Computed values

Task: estimate the r2SCAN+rVV10 result for a rearranged form of bare monoclinic HfO2(001), after adsorbing 2.8 HF per nm² (1.05 nm² cell) (remark: a rebuilt layer, which a real surface needn't reach; from a provisional projection).
Answer: pre-modification mean ICOHP of the back bonds to Hf that survive, at surface O that becomes bonded to 1 added H -7.05 eV and ⟨ICOHP⟩ of intact O–Hf backbonds, after modification, surface O with 1 added H -4.36 eV

Q: What does r2SCAN+rVV10 give for polar o-ZrO₂ with 18.8% of the cations replaced by Ti (mechanically free, single Zr₂₆Ti₆O₆₄ SQS, monodomain, long axis as 1, polarization as 3, sign of P taken from the fluorite reference) (remark: not checked against measurements)?
A: The piezoelectric modulus e31 is -5.76 C/m2, the piezoelectric modulus e32 is -3.99 C/m2, the piezoelectric modulus e15 is -0.95 C/m2 and the piezoelectric modulus e24 is 0.50 C/m2.